Calculated properties

TASK gives extra O atom at an interstitial site near the SiO2/Si3N4 interface (in a-SiO2, 5.8 Å from interface 1, nearest neighbours 1 O + 1 Si (q = 0) and 2 Si (q = -2)) (remark: one site in one model; one charge is only metastable; the defect moves or rebonds away from this site; its depth differs with its charge; the same calculation in HSE06 missed its lab check) a thermodynamic charge-state transition energy (0/-2) measured from the valence band top of amorphous Si3N4 of -0.34 eV and a thermodynamic charge-state transition energy (-1/-2) measured from the valence band top of amorphous Si3N4 of -0.98 eV.